r²SCAN run on CaGe2LaPt (space group C2/m) finished: mean interband ε″ (800–2500 nm) = 21
r²SCAN run on Ir3Zn (space group I4/mmm) finished: mean interband ε″ (800–2500 nm) = 56